{"formula": "a-InGaZnO₄ (low density, 5.24 g/cc)", "case": "O atom (bonded to 1 In, 1 Ga and 2 Zn at 1.86 to 2.34 Å), quenched, defect-free, sample ID 5", "xc": "HSE06 on r²SCAN geometries", "remark": "such values missed their lab check; a learned potential made the glass", "quadrupole coupling C_Q of ¹⁷O [MHz]": 4.10}
{"formula": "amorphous In-Ga-Zn oxide (In:Ga:Zn = 1:3:2)", "case": "O atom (bonded to 1 In, 2 Ga and 1 Zn; 2.91 Å from the defect) at interstitial H (charge -1; as H on metal; nearest metals Ga at 1.6 Å, Ga at 2.4 Å, Zn at 2.4 Å, Ga at 2.8 Å and Zn at 2.9 Å)", "xc": "HSE06 on r²SCAN geometries", "remark": "such values missed their lab check; a learned potential made the glass; usually not the lowest form at this charge; includes a lasting rearrangement of the glass", "quadrupole coupling C_Q of ¹⁷O [MHz]": 3.21}